Calculated properties

[r²SCAN] magnesium metagermanate ilmenite: shear modulus G = 108 GPa, tensile modulus = 271 GPa
[r²SCAN] InZnAsSe (space group R3m, No. 160): r2SCAN electronic dielectric constant = 9.00
[r²SCAN] Zn2Ti3O (space group P4_132, No. 213): mean atomic volume = 13.2 Å³/atom
[r2SCAN+rVV10] Ge3Se4 (space group C2/m): shear modulus G = 25 GPa, tensile modulus = 65 GPa
[r2SCANh] Mg16Zn8TeSe15S8 (space group P1): magnetic moment = 0.00 μB per atom
[the study of a defect (r2SCAN, against HSE06's band edges)] Y3Si6N11 (space group P4bm, No. 100), S interstitial defect (S_{i}): ΔH_f of the defect at E_F = E_VBM + E_g/2 in its most favorable growth limit = 4.11 eV, formation energy of the interstitial with the Fermi level at midgap, referenced to the pure element = 2.24 eV
[r²SCAN] LiPt3 (space group Pm-3m): mean atomic volume = 14.3 Å³/atom
[r²SCAN] pyrochlore-type scandium disilicate: theoretical density = 4.28 g/cm³, formation energy with respect to competing phases = 68 meV/atom, cohesive energy (E_coh) = 6.76 eV per atom; vs measured: density = 4.28 g/cm³ (pyrochlore)
[r²SCAN] Zn16H (space group P3m1, No. 156), treated as non-magnetic: mean atomic volume = 14.1 Å³/atom
[r²SCAN] CrSi15N32 (13-41) surface (space group R-3, No. 148) (remark: may be polar): surface energy γ = 3.00 J/m^2
[r2SCAN+rVV10] TaThGe2 (010) surface (space group Pnma, No. 62): surface energy γ = 1.48 J/m^2
[HSE06] K3SbTe3 (space group P2_13, No. 198): calculated smallest direct gap = 2.39 eV, calculated E_g (with SOC) = 2.17 eV
[r2SCANh] Cu2ZnSiS4 (space group Pmn21): calculated smallest direct gap = 2.53 eV, theoretical density = 4.03 g/cm³, formation energy with respect to competing phases = -22 meV/atom; vs measured: smallest direct gap = 3.32 eV (wurtz-stannite, 300 K), density = 3.964 g/cm³ (orthorhombic, calculated from X-ray cell)
[r²SCAN] In2Co (space group Fddd, No. 70): theoretical density = 8.64 g/cm³, formation energy with respect to competing phases = 55 meV/atom, cohesive energy (E_coh) = 3.13 eV per atom, DOS at the Fermi level = 0.50 per eV per atom; vs measured: density = 8.68 g/cm³ (CuMg2 type)
[DD-RSH-CAM with spin-orbit coupling] delafossite CuAlO2 (space group R-3m): calculated DD-RSH-CAM minimum direct gap minus fundamental gap = 0.89 eV
[r²SCAN] Ti5Sb3 (space group P6_3/mcm, No. 193): shear modulus G = 26 GPa, tensile modulus = 72 GPa
[r²SCAN] Mg6BaGe2 (space group P4/mmm, No. 123), Be interstitial defect (Be_{i}): Be–host binding energy for a single guest atom = -1.60 eV, relaxation volume Ω_rel of an interstitial beryllium atom = 23.7 Å^3, ΔM_tot of the cell on adding one Be atom = 0.00 Bohr magnetons
[r²SCAN] sodium zirconate (space group C2/c, No. 15): bulk modulus B = 105 GPa
[r²SCAN] Ni2PrSi2 (space group I4/mmm, No. 139): E_f = -0.80 eV per atom
[r²SCAN] ordered Hf0.5Zr1.5C (space group R-3m, No. 166): mean atomic volume = 17.1 Å³/atom
[r2SCAN with the RPA's correction] Ru2AlO6 (space group P4_2/mnm, No. 136), neutral O monovacancy (VO): RPA-corrected E_f(V_O) = 3.16 eV
[PBEsol] MoTi4C4 (space group I4/m, No. 87): E_f = -0.77 eV per atom
[r²SCAN] Ti3GeN2 (space group P6_3/mmc, No. 194): shear modulus G = 125 GPa, tensile modulus = 313 GPa
[r²SCAN] Ni27YSi26 (space group Pm-3m, No. 221): mean atomic volume = 11.3 Å³/atom
[r²SCAN] Zr4CN3 (space group Cmmm, No. 65): mean atomic volume = 12.3 Å³/atom
[r²SCAN] MoTi2Ge2 (space group P4/mbm, No. 127): shear modulus G = 87 GPa, tensile modulus = 223 GPa
[r²SCAN] TiAg2Cs2S4 (space group P4_2/mcm, No. 132): E_f = -1.19 eV per atom
[r²SCAN] hexagonal manganese arsenide: calculated energy band gap = 0.00 eV; vs measured: band gap = 0 eV (metallic, no gap)
[r2SCANh] Zn15SnGe16O48 (space group R3): mean atomic volume = 10.0 Å³/atom
[PBEsol] ordered Hf0.5Zr0.5N (10-14) surface (space group R-3m, No. 166): surface energy γ = 1.66 J/m^2
[a hydrogen-like model (on r2SCAN+rVV10's band mass)] ordered Sn0.5Ge0.5Te (space group Pm, No. 6), Tl incorporated on the Ge sublattice (TlGe) (remark: a hydrogen-like estimate): acceptor level above the VBM = 0.00 eV, ionization energy of the deepest defect level, measured from the nearer band edge = 0.00 eV
[r2SCAN, without spin-orbit coupling, over all directions] InGa3O6 (space group Cm): effective mass of electrons = 0.26 m₀